First-principles data

gaseous BBrI2, name: bromodiiodoborane by G0W0@ωB97X-D3(BJ)//ωB97X-D3(BJ) (remark: not checked against measurements) => electron binding energy of occupied level 9, numbered downward from the highest with degenerate levels taken together 21.4 eV, electron binding energy of occupied level 10, numbered downward from the highest with degenerate levels taken together 22.3 eV, electron binding energy of occupied level 11, numbered downward from the highest with degenerate levels taken together 25.1 eV